{"formula": "tetragonal Ba2CdZn", "sg": "P4/mmm, no. 123", "xc": "vdW-DF2", "volume [Å³/atom]": 38}
{"formula": "CsK2AsO4", "sg": "I-42m", "case": "at 5 GPa", "xc": "r²SCAN+D3(BJ)-ATM+SOC", "volume [Å³/atom]": 18}
{"formula": "tetragonal Pt2RhSn", "sg": "P4/mmm, no. 123", "xc": "optB88-vdW", "remark": "without LO-TO splitting", "highest zone-center phonon [cm-1]": 191}
{"formula": "LiAg3TiSe2S2", "sg": "Cmm2", "xc": "PBEsol+U", "static dielectric constant": 16}
{"formula": "monoclinic Cu3Hg2", "sg": "C2/m, no. 12", "xc": "r²SCAN", "elastic Debye temperature [K]": 184.7}
{"formula": "tetragonal In4NiPd", "sg": "P4/mmm, no. 123", "xc": "r²SCAN", "volume [Å³/atom]": 21}
{"formula": "rhombohedral La2STe", "sg": "R-3m, no. 166", "xc": "HSE", "volume [Å³/atom]": 29}
{"formula": "monoclinic ClPo", "sg": "C2/m, no. 12", "case": "+0.75% biaxial strain in the (001) plane", "xc": "HSE06+D3(BJ)", "volume [Å³/atom]": 29}
{"formula": "rhombohedral CdHg2O5Zn2", "sg": "R3m, no. 160", "xc": "GGA-PBEsol", "volume [Å³/atom]": 15}
{"formula": "BeZnTe2", "sg": "P3m1", "case": "-1.5% biaxial strain in the (0001) plane", "xc": "HSE", "computed smallest direct gap [eV]": 2.817}
{"formula": "monoclinic B2CoO4", "sg": "C2/c, no. 15", "xc": "GGA-PBEsol", "remark": "not the ground state; without LO-TO splitting", "highest zone-center phonon [cm-1]": 1117}
{"formula": "tetragonal BeLi2S4Sn", "sg": "I-4, no. 82", "xc": "HSE", "computed smallest direct gap [eV]": 3.655}